Relaxed structures from a DFT study of As on Ga's site at the P core of the perfect 60° dislocation in GaP (F-43m)

They can include metastable forms and reference structures, such as a clean host or a free molecule. Learned potentials proposed many of the starting structures, and made any amorphous part.

Carriers that the clean core traps (288 Ga and 288 P atoms, charge +2), relaxed in r2SCAN:
576
Lattice="18.2202 -18.9769 -0.8794 21.7806 18.9769 0.4988 0 0 15.4207" pbc="T T T"
P 23.85 -0.415 -0.224
P 22.118 -3.563 -0.002
Ga 17.618 -2.761 -0.023
Ga 24.338 -2.758 0.004
P 20.066 -6.72 0.14
Ga 22.286 -5.933 0.122
P 15.461 -3.601 0.061
P 19.85 -16.208 0.192
Ga 15.502 -15.419 0.244
Ga 22.137 -15.409 0.191
P 22.297 -13.037 0.218
Ga 24.571 -12.276 0.236
Ga 17.865 -12.249 0.244
P 17.906 -9.886 0.244
P 24.622 -9.879 0.213
Ga 20.123 -9.088 0.201
P 26.88 -6.65 0.189
Ga 15.636 -5.95 0.196
P 29.166 -3.295 0.176
P 10.668 -0.666 0.234
P 15.651 -13.059 0.302
Ga 26.877 -9.074 0.253
Ga 29.134 -5.76 0.254
Ga 13.527 -9.123 0.354
P 13.47 -6.794 0.352
Ga 11.187 -2.932 0.369
P 11.33 -9.897 0.482
Ga 31.622 -2.637 0.47
Ga 9.108 -6.131 0.587
P 38.891 -0.419 0.636
P 6.885 -6.783 0.694
P 9.096 -3.842 0.712
P 32.249 -0.315 0.707
Ga 34.559 0.422 0.666
Ga 4.982 -2.745 0.846
P 35.06 2.757 0.805
Ga 33.121 6.767 0.923
P 5.514 -0.426 1.036
Ga 7.853 0.31 1.048
Ga 1.169 0.423 1.01
Ga 30.907 3.81 0.965
P 30.896 6.106 1.024
P 8.485 2.635 1.109
P 28.749 3.005 1.12
Ga 28.669 9.879 1.124
Ga 10.909 3.328 1.235
P 10.879 5.779 1.214
Ga 26.5 6.806 1.199
P 13.133 9.086 1.234
P 26.463 9.132 1.218
P 24.338 5.949 1.31
Ga 13.126 6.662 1.284
P 19.875 9.079 1.332
Ga 15.389 9.877 1.305
Ga 22.091 9.885 1.308
P 22.148 12.247 1.337
P 15.452 12.269 1.31
Ga 24.363 13.067 1.298
P 15.623 2.732 1.414
Ga 17.84 3.546 1.442
Ga 24.467 3.599 1.369
P 17.695 5.916 1.362
Ga 19.913 6.713 1.358
Ga 17.723 13.034 1.352
P 17.919 15.404 1.414
P 24.537 15.424 1.379
Ga 20.203 16.214 1.421
P 13.863 -0.501 1.499
P 22.316 2.751 1.456
Ga 16.018 0.378 1.593
P 20.526 -0.42 1.679
P 27.161 -0.34 1.704
Ga 22.699 0.404 1.664
P 18.752 -3.568 1.927
Ga 20.945 -2.768 1.896
P 25.573 -3.513 1.975
Ga 14.346 -2.799 1.968
Ga 27.83 -2.658 2.031
Ga 29.073 0.869 1.963
Ga 18.783 -15.405 2.126
Ga 21.192 -12.244 2.145
P 21.243 -9.872 2.132
Ga 23.484 -9.089 2.13
P 16.744 -6.738 2.125
P 23.447 -6.706 2.066
Ga 18.937 -5.931 2.059
Ga 25.686 -5.898 2.093
P 16.538 -16.232 2.161
P 18.951 -13.04 2.165
Ga 14.598 -12.242 2.242
P 27.997 -9.916 2.199
Ga 16.81 -9.093 2.175
P 30.267 -6.616 2.212
P 14.615 -9.902 2.269
Ga 12.375 -6.035 2.294
P 12.254 -3.716 2.278
Ga 10.229 -9.161 2.431
Ga 32.556 -5.887 2.353
P 32.715 -3.499 2.405
P 10.203 -6.855 2.489
Ga 35.062 -2.754 2.466
Ga 5.845 -5.968 2.644
P 35.573 -0.418 2.584
Ga 37.858 0.402 2.572
Ga 8.143 -2.965 2.675
Ga 31.363 0.688 2.676
P 5.934 -3.63 2.751
Ga 34.099 3.641 2.751
P 34.175 5.97 2.831
P 2.204 -0.397 2.933
P 31.898 2.961 2.863
P 8.756 -0.7 3.001
Ga 4.492 0.418 2.961
P 5.007 2.754 2.997
Ga 7.358 3.48 3.03
Ga 29.805 6.835 2.974
P 29.774 9.144 3.03
Ga 27.652 3.762 3.069
P 7.464 5.875 3.051
P 27.609 6.073 3.11
Ga 9.749 6.63 3.121
Ga 12.008 9.925 3.142
P 12.172 2.621 3.202
P 14.304 5.891 3.234
Ga 23.23 6.737 3.241
P 16.52 9.08 3.241
P 23.186 9.092 3.228
Ga 25.379 9.911 3.16
P 25.415 12.253 3.21
Ga 12.633 0.263 3.321
P 25.573 2.803 3.303
Ga 14.411 3.504 3.302
P 21.039 5.922 3.291
Ga 16.543 6.699 3.276
Ga 18.76 9.868 3.259
P 18.826 12.24 3.278
Ga 21.066 13.043 3.273
P 21.263 15.407 3.34
Ga 23.508 16.241 3.32
P 19.002 2.75 3.394
Ga 21.192 3.56 3.369
P 17.191 -0.421 3.566
P 23.85 -0.415 3.631
Ga 19.371 0.397 3.568
Ga 25.984 0.477 3.587
Ga 17.618 -2.761 3.832
P 15.461 -3.6 3.916
P 22.117 -3.563 3.853
Ga 24.338 -2.758 3.859
P 19.851 -16.208 4.047
Ga 22.138 -15.409 4.046
P 20.066 -6.72 3.995
P 26.88 -6.65 4.044
Ga 22.286 -5.933 3.977
P 29.166 -3.295 4.031
Ga 15.502 -15.419 4.099
P 22.297 -13.037 4.073
Ga 24.571 -12.276 4.091
Ga 17.865 -12.249 4.099
P 17.906 -9.886 4.099
P 24.622 -9.879 4.068
Ga 20.123 -9.088 4.056
Ga 26.877 -9.074 4.108
Ga 15.636 -5.95 4.051
Ga 29.134 -5.76 4.11
P 10.668 -0.665 4.092
P 15.651 -13.059 4.157
Ga 13.528 -9.123 4.209
P 13.47 -6.794 4.208
Ga 11.188 -2.931 4.224
P 11.33 -9.897 4.337
Ga 31.622 -2.637 4.325
Ga 9.109 -6.131 4.442
P 6.885 -6.783 4.549
P 38.892 -0.419 4.492
Ga 34.559 0.422 4.522
P 9.096 -3.842 4.567
P 32.248 -0.315 4.562
Ga 4.982 -2.746 4.701
P 35.06 2.757 4.66
Ga 30.907 3.81 4.82
Ga 33.121 6.767 4.778
P 5.515 -0.426 4.891
Ga 7.854 0.31 4.903
Ga 1.169 0.423 4.866
P 30.896 6.106 4.879
P 8.485 2.635 4.965
P 28.749 3.005 4.976
Ga 28.669 9.879 4.979
Ga 10.909 3.327 5.09
P 10.88 5.778 5.069
Ga 13.125 6.662 5.139
Ga 26.5 6.806 5.054
P 13.133 9.085 5.089
P 26.463 9.131 5.073
Ga 24.467 3.599 5.224
P 17.695 5.916 5.217
P 24.338 5.949 5.165
Ga 19.913 6.713 5.214
P 19.875 9.079 5.187
Ga 15.389 9.877 5.16
Ga 22.091 9.885 5.163
P 22.148 12.247 5.192
P 15.452 12.269 5.166
Ga 17.723 13.034 5.207
Ga 24.363 13.066 5.153
P 24.537 15.424 5.234
P 15.623 2.732 5.269
P 22.316 2.751 5.312
Ga 17.84 3.546 5.297
P 17.919 15.404 5.269
Ga 20.203 16.214 5.276
P 13.863 -0.501 5.355
Ga 16.018 0.378 5.449
P 20.526 -0.42 5.534
Ga 22.699 0.404 5.519
P 27.162 -0.34 5.559
P 18.752 -3.569 5.782
P 25.573 -3.513 5.83
Ga 14.346 -2.799 5.824
Ga 20.946 -2.768 5.751
Ga 29.073 0.87 5.817
P 23.447 -6.706 5.921
Ga 18.937 -5.931 5.914
Ga 25.686 -5.898 5.948
Ga 27.83 -2.657 5.887
P 16.538 -16.232 6.016
Ga 18.783 -15.405 5.981
P 18.951 -13.04 6.02
Ga 21.192 -12.244 6
P 21.243 -9.872 5.987
Ga 16.81 -9.093 6.03
Ga 23.484 -9.089 5.985
P 16.744 -6.738 5.98
Ga 14.598 -12.242 6.097
P 14.615 -9.902 6.124
P 27.997 -9.916 6.055
P 30.267 -6.616 6.067
Ga 12.375 -6.035 6.149
P 12.254 -3.716 6.133
Ga 32.556 -5.887 6.208
Ga 10.229 -9.161 6.286
P 10.203 -6.855 6.345
P 32.715 -3.499 6.26
Ga 35.062 -2.754 6.321
P 35.573 -0.418 6.439
Ga 37.858 0.402 6.427
Ga 5.845 -5.968 6.499
Ga 8.143 -2.966 6.531
Ga 31.362 0.688 6.532
P 5.934 -3.63 6.606
Ga 34.099 3.641 6.606
P 31.898 2.961 6.718
P 34.175 5.97 6.686
P 2.204 -0.397 6.788
Ga 4.492 0.418 6.816
Ga 29.805 6.835 6.829
P 8.755 -0.701 6.857
P 5.007 2.754 6.852
Ga 7.358 3.48 6.886
Ga 27.652 3.762 6.924
P 7.464 5.875 6.906
P 29.774 9.144 6.885
P 27.609 6.073 6.966
Ga 9.749 6.63 6.976
Ga 12.008 9.925 6.997
Ga 25.379 9.911 7.015
P 12.172 2.622 7.057
P 14.304 5.891 7.089
P 21.039 5.922 7.146
Ga 16.543 6.699 7.131
Ga 23.23 6.737 7.096
P 16.52 9.081 7.096
P 23.186 9.092 7.083
Ga 18.76 9.868 7.115
P 18.826 12.24 7.133
P 25.415 12.253 7.065
Ga 21.066 13.043 7.128
Ga 12.634 0.264 7.178
P 19.002 2.75 7.249
P 25.573 2.803 7.158
Ga 14.411 3.504 7.157
Ga 21.192 3.56 7.225
P 21.263 15.407 7.195
Ga 23.508 16.241 7.175
P 17.192 -0.421 7.421
Ga 19.372 0.397 7.424
Ga 25.984 0.477 7.442
P 23.85 -0.415 7.486
P 22.118 -3.563 7.708
Ga 17.618 -2.762 7.688
Ga 24.338 -2.758 7.714
Ga 22.286 -5.933 7.833
P 15.461 -3.6 7.771
P 19.851 -16.208 7.902
Ga 22.138 -15.409 7.901
P 22.297 -13.037 7.928
Ga 24.571 -12.276 7.946
P 24.622 -9.879 7.923
Ga 20.123 -9.088 7.911
P 20.066 -6.72 7.851
P 26.88 -6.65 7.9
Ga 15.636 -5.95 7.907
P 29.166 -3.295 7.886
P 10.667 -0.666 7.945
Ga 15.502 -15.419 7.955
P 15.651 -13.059 8.013
Ga 17.865 -12.249 7.954
P 17.906 -9.886 7.954
Ga 26.877 -9.074 7.963
Ga 29.134 -5.76 7.965
Ga 13.527 -9.123 8.064
P 13.47 -6.794 8.063
Ga 11.187 -2.932 8.079
P 11.33 -9.898 8.193
Ga 31.622 -2.637 8.181
Ga 9.109 -6.131 8.297
P 38.892 -0.419 8.347
P 6.885 -6.783 8.404
P 9.096 -3.842 8.422
P 32.249 -0.315 8.417
Ga 34.559 0.422 8.377
P 35.06 2.757 8.516
Ga 4.982 -2.746 8.556
Ga 33.121 6.766 8.633
P 5.516 -0.426 8.745
Ga 1.169 0.423 8.721
Ga 30.907 3.81 8.675
P 30.896 6.106 8.734
Ga 7.855 0.309 8.759
P 8.485 2.634 8.82
P 28.749 3.005 8.831
Ga 28.669 9.879 8.834
Ga 10.909 3.328 8.946
P 10.88 5.779 8.925
Ga 26.5 6.806 8.909
P 13.133 9.085 8.944
P 26.463 9.131 8.928
P 24.338 5.949 9.02
Ga 13.126 6.662 8.994
P 19.875 9.079 9.042
Ga 15.389 9.877 9.015
Ga 22.091 9.885 9.018
P 22.148 12.247 9.047
P 15.452 12.269 9.021
Ga 24.363 13.066 9.008
P 15.623 2.732 9.124
Ga 24.467 3.599 9.079
P 17.695 5.916 9.072
Ga 19.913 6.713 9.069
Ga 17.723 13.034 9.063
P 17.919 15.404 9.124
P 24.537 15.423 9.089
Ga 20.203 16.214 9.131
P 13.863 -0.501 9.21
P 22.316 2.751 9.167
Ga 17.84 3.546 9.153
Ga 16.018 0.379 9.303
P 20.526 -0.42 9.389
P 27.161 -0.34 9.415
Ga 22.699 0.404 9.375
P 18.752 -3.569 9.638
Ga 20.946 -2.768 9.606
P 25.573 -3.513 9.686
Ga 14.346 -2.799 9.679
Ga 27.83 -2.658 9.742
Ga 29.073 0.869 9.673
Ga 18.783 -15.405 9.836
P 21.243 -9.872 9.842
Ga 23.484 -9.089 9.84
P 16.744 -6.738 9.836
P 23.447 -6.706 9.776
Ga 18.937 -5.931 9.769
Ga 25.686 -5.898 9.803
P 16.538 -16.232 9.871
P 18.951 -13.04 9.876
Ga 21.192 -12.244 9.856
P 27.997 -9.916 9.91
Ga 16.81 -9.093 9.885
P 30.267 -6.616 9.923
Ga 14.598 -12.242 9.952
P 14.615 -9.901 9.979
Ga 12.375 -6.034 10.004
P 12.253 -3.715 9.988
Ga 10.229 -9.161 10.141
Ga 32.556 -5.887 10.063
P 32.715 -3.499 10.115
P 10.203 -6.855 10.2
Ga 35.062 -2.754 10.176
P 35.573 -0.417 10.294
Ga 37.858 0.402 10.282
Ga 5.845 -5.968 10.354
Ga 8.142 -2.966 10.386
Ga 31.363 0.688 10.387
P 5.933 -3.63 10.461
Ga 34.099 3.642 10.461
P 34.175 5.97 10.542
P 2.204 -0.397 10.643
P 31.898 2.961 10.573
P 8.753 -0.701 10.713
Ga 4.492 0.418 10.671
P 5.007 2.754 10.707
Ga 7.358 3.48 10.741
Ga 29.805 6.835 10.684
P 29.774 9.144 10.74
Ga 27.652 3.762 10.779
P 7.464 5.875 10.761
P 27.609 6.073 10.821
Ga 9.749 6.63 10.831
P 12.172 2.622 10.912
P 14.304 5.891 10.944
P 23.186 9.092 10.939
Ga 12.008 9.925 10.852
Ga 25.379 9.911 10.871
P 25.415 12.253 10.921
Ga 12.634 0.265 11.032
P 25.573 2.803 11.013
Ga 14.412 3.504 11.012
P 21.039 5.922 11.001
Ga 16.543 6.699 10.987
Ga 23.23 6.737 10.952
P 16.52 9.081 10.951
Ga 18.76 9.868 10.97
P 18.826 12.24 10.988
Ga 21.066 13.043 10.984
P 21.263 15.407 11.05
Ga 23.508 16.241 11.03
P 19.002 2.75 11.104
Ga 21.192 3.56 11.08
P 17.192 -0.421 11.276
P 23.85 -0.415 11.341
Ga 19.372 0.397 11.279
Ga 25.984 0.477 11.297
Ga 17.618 -2.762 11.543
P 15.461 -3.601 11.626
P 22.118 -3.563 11.563
Ga 24.338 -2.758 11.57
P 20.066 -6.72 11.706
Ga 22.286 -5.933 11.688
P 29.166 -3.295 11.741
P 19.85 -16.208 11.758
Ga 15.502 -15.419 11.81
Ga 22.137 -15.409 11.756
P 22.297 -13.037 11.784
Ga 24.571 -12.276 11.801
Ga 17.865 -12.249 11.809
P 17.906 -9.886 11.809
P 24.622 -9.879 11.778
Ga 20.123 -9.088 11.767
Ga 26.877 -9.074 11.819
P 26.88 -6.65 11.755
Ga 15.636 -5.95 11.762
Ga 29.134 -5.76 11.82
P 10.667 -0.666 11.798
P 15.651 -13.059 11.868
Ga 13.528 -9.123 11.92
P 13.47 -6.794 11.918
Ga 11.187 -2.932 11.934
P 11.33 -9.897 12.048
Ga 31.622 -2.637 12.036
Ga 9.109 -6.132 12.152
P 38.892 -0.419 12.202
Ga 34.559 0.422 12.232
P 6.885 -6.783 12.259
P 9.095 -3.842 12.278
P 32.248 -0.315 12.272
Ga 4.982 -2.745 12.411
P 35.06 2.757 12.371
Ga 30.907 3.81 12.53
Ga 33.121 6.767 12.488
P 5.515 -0.426 12.601
Ga 7.854 0.31 12.615
Ga 1.169 0.423 12.576
P 30.896 6.106 12.589
P 8.485 2.635 12.675
P 28.749 3.005 12.686
Ga 28.669 9.879 12.689
Ga 10.909 3.328 12.801
P 10.879 5.779 12.78
Ga 13.126 6.662 12.85
Ga 26.5 6.806 12.765
P 13.133 9.086 12.8
P 26.463 9.132 12.783
Ga 24.467 3.599 12.935
P 17.695 5.916 12.927
P 24.338 5.949 12.876
Ga 19.913 6.713 12.924
P 19.875 9.079 12.898
Ga 15.389 9.877 12.87
Ga 22.091 9.885 12.873
P 22.148 12.247 12.903
P 15.452 12.269 12.876
Ga 17.723 13.034 12.918
Ga 24.363 13.066 12.863
P 24.537 15.424 12.945
P 15.623 2.732 12.979
P 22.316 2.751 13.022
Ga 17.84 3.546 13.008
P 17.919 15.404 12.979
Ga 20.203 16.214 12.986
P 13.863 -0.501 13.064
P 20.526 -0.42 13.244
Ga 16.018 0.379 13.158
Ga 22.699 0.404 13.23
P 27.162 -0.34 13.27
P 18.752 -3.569 13.493
P 25.573 -3.513 13.541
Ga 14.346 -2.799 13.534
Ga 20.946 -2.768 13.461
Ga 29.073 0.87 13.528
P 23.447 -6.706 13.632
Ga 18.937 -5.931 13.624
Ga 27.83 -2.657 13.597
P 16.538 -16.232 13.726
Ga 18.783 -15.405 13.691
P 18.951 -13.04 13.731
Ga 21.192 -12.244 13.711
P 21.243 -9.872 13.697
Ga 16.81 -9.093 13.74
Ga 23.484 -9.089 13.695
P 16.744 -6.738 13.691
Ga 25.686 -5.898 13.658
Ga 14.598 -12.242 13.808
P 14.615 -9.901 13.835
P 27.997 -9.915 13.765
P 30.267 -6.616 13.778
P 12.254 -3.715 13.843
Ga 12.375 -6.035 13.86
Ga 32.556 -5.887 13.918
Ga 10.229 -9.161 13.997
P 32.715 -3.499 13.971
Ga 35.062 -2.754 14.032
P 10.203 -6.855 14.055
P 35.573 -0.418 14.149
Ga 37.858 0.402 14.137
Ga 5.845 -5.968 14.209
Ga 8.142 -2.965 14.241
Ga 31.362 0.688 14.242
P 5.933 -3.63 14.317
Ga 34.099 3.641 14.316
P 31.898 2.961 14.429
P 34.175 5.97 14.397
P 2.204 -0.397 14.499
Ga 4.492 0.418 14.526
Ga 29.805 6.835 14.539
P 8.754 -0.7 14.568
P 5.007 2.754 14.562
Ga 7.358 3.48 14.596
Ga 27.652 3.762 14.634
P 7.464 5.875 14.616
P 29.774 9.144 14.596
P 27.609 6.073 14.676
Ga 9.749 6.63 14.687
Ga 12.008 9.925 14.707
Ga 25.379 9.911 14.726
P 12.172 2.621 14.767
P 14.304 5.891 14.8
Ga 16.543 6.699 14.842
Ga 23.23 6.737 14.807
P 16.52 9.08 14.807
P 23.186 9.092 14.794
Ga 18.76 9.868 14.825
P 18.826 12.24 14.843
P 25.415 12.253 14.776
Ga 21.066 13.043 14.839
Ga 12.634 0.264 14.886
P 25.573 2.803 14.868
Ga 14.411 3.504 14.867
Ga 21.192 3.56 14.935
P 21.039 5.922 14.856
P 21.263 15.407 14.905
Ga 23.508 16.241 14.885
P 19.002 2.75 14.959
P 17.192 -0.421 15.131
Ga 19.371 0.397 15.134
Ga 25.984 0.477 15.153
